DFT results

| Crystal | Symmetry | System | Theory | Remark | Overall energy of reaction per atom etched [eV] |
|---|---|---|---|---|---|
| pristine amorphous HfO2 surface | - | reaction Hf* + 4 CH3COOH(g) → Hf vacancy holding 4 H + Hf(CH3COO)4(g) at a top Hf atom (originally bonded to 5 O), cell area 1.19 nm² | ωB97M-V//r²SCAN+rVV10 | r2SCAN+rVV10 missed its lab check on which materials etch; one patch of a glass that a learned potential made | -3.58 |
| bulk Ga2O3 | C2/m | etch reaction 1/2 Ga2O3(s) + 3 Hhfac(g) → Ga(hfac)3(g) + 1.5 H2O(g) | ωB97M-V//r²SCAN+rVV10 | only r2SCAN+rVV10 has a lab check's verdict | -0.36 |
| Ru(0001) with a single adatom | - | reaction Ru* + 4 CO(g) → Ru(CO)4(g) at the added Ru atom (originally bonded to 3 Ru), cell area 1.57 nm² | rev-vdW-DF2//r²SCAN+rVV10 | not checked against measurements; its electronic state is in doubt | -3.71 |
| CuI(110) | - | reaction Cu* + I* + TMEDA(g) → Cu vacancy + CuI(TMEDA)(g) (TMEDA = tetramethylethylenediamine) at a top Cu atom (originally bonded to 3 I), 1.52 nm² cell | r²SCAN+rVV10 | not checked against measurements; includes a rearrangement of the surface; the vacancy's form may be peculiar to r2SCAN+rVV10 | 1.42 |
| HfF4(100) | - | reaction Hf* + 4 F* + CH3SH(g) → Hf vacancy + HfF3(SCH3)(g) + HF(g) at a top Hf atom (originally bonded to 6 F), 1.52 nm² cell | ωB97M-V//r²SCAN+rVV10 | r2SCAN+rVV10 missed its lab check on which materials etch | 4.63 |
| solid iridium | Fm-3m | etch reaction Ir(s) + 2 Hacac(g) → Ir(acac)2(g) + H2(g) | rev-vdW-DF2//r²SCAN+rVV10 | only r2SCAN+rVV10 has a lab check's verdict | 2.74 |
| YF3 (010) surface | - | reaction Y* + 3 F* + 3 Sn(acac)2(g) → Y vacancy + Y(acac)3(g) + 3 SnF(acac)(g) at a top Y atom (originally bonded to 8 F), cell area 1.66 nm² | RPBE//r²SCAN+rVV10 | r2SCAN+rVV10 missed its lab check on which materials etch | 1.19 |
| bulk LaCl3 | P63/m | etch reaction LaCl3(s) + 3 CH4(g) → La(CH3)3(g) + 3 HCl(g) | r²SCAN+rVV10 | - | 11.92 |
| LiF (100) surface | - | reaction Li* + F* + SiBr4(g) → Li vacancy + LiBr(g) + SiFBr3(g) at a top Li atom (originally bonded to 5 F), cell area 1.18 nm² | HSE06-D3(BJ)//r²SCAN+rVV10 | r2SCAN+rVV10 missed its lab check on which materials etch | 3.26 |
| AlF3 bulk | R-3c | etch reaction AlF3(s) + 2 HCl(g) → AlFCl2(g) + 2 HF(g) | RPBE//r²SCAN+rVV10 | only r2SCAN+rVV10 has a lab check's verdict | 2.21 |
| fluorinated α-Al2O3(0001), with 10.2 F per nm² | - | reaction Al* + 3 F* + 2 CH4(g) → Al vacancy + AlF(CH3)2(g) + 2 HF(g) at a top Al atom (originally bonded to 3 F and 3 O), in a rebuilt form of the surface, 1.37 nm² cell | RPBE//r²SCAN+rVV10 | r2SCAN+rVV10 missed its lab check on which materials etch; the starting site has a lower form; the surface has many rebuilt forms, and lower ones may exist | 6.39 |
| bulk ZnCl2 | Pna21 | etch reaction ZnCl2(s) + 2 C2H6(g) → Zn(C2H5)2(g) + 2 HCl(g) | RPBE//r²SCAN+rVV10 | only r2SCAN+rVV10 has a lab check's verdict | 3.62 |
| ZnF2 (110) surface | - | reaction Zn* + 2 F* + SiBr4(g) → Zn vacancy + ZnFBr(g) + SiFBr3(g) at a top Zn atom (originally bonded to 5 F), cell area 1.65 nm² | rev-vdW-DF2//r²SCAN+rVV10 | r2SCAN+rVV10 missed its lab check on which materials etch | 1.83 |
| InF3 bulk | R-3c | etch reaction InF3(s) + HNMe2(g) → InF2(NMe2)(g) + HF(g) | rev-vdW-DF2//r²SCAN+rVV10 | only r2SCAN+rVV10 has a lab check's verdict | 3.24 |
| HfO2(-111) (monoclinic, fluorinated surface, 18.3 F/nm²) | - | reaction Hf* + 4 F* + 3 HCOOH(g) → Hf vacancy + HfF(HCOO)3(g) + 3 HF(g) at a top Hf atom (originally bonded to already come out onto the surface, 6.3 Å from its site, and has 6 F), surface: rebuilt, cell area: 1.31 nm² | ωB97M-V//r²SCAN+rVV10 | r2SCAN+rVV10 missed its lab check on which materials etch; the surface has many rebuilt forms, and lower ones may exist; the surface is metastable, as it has a lower form | 3.24 |
| ZnO bulk | P63mc | etch reaction ZnO(s) + 2 HCl(g) + en(g) → ZnCl2(en)(g) + H2O(g) (en = ethylenediamine) | ωB97M-V//r²SCAN+rVV10 | only r2SCAN+rVV10 has a lab check's verdict | -1.69 |